Simulation summary

diamond-cubic Ge (#227), substitutional Co, at the measured lattice, charge 0, spin 1/2, about C3v symmetry, nucleus: Ge with 1 Co at 2.38 Å and 3 Ge at 2.44 to 2.47 Å, 2.38 Å from the atom with the most spin, mean of 3 alike
functional: r²SCAN on HSE06 geometries
remark: may be spin-contaminated; the isotropic part lacks core polarization
isotropic component of the germanium-73 hyperfine tensor: 2.22 MHz
anisotropic ⁷³Ge hyperfine coupling constant b (A∥ = a + 2b): 4.76 MHz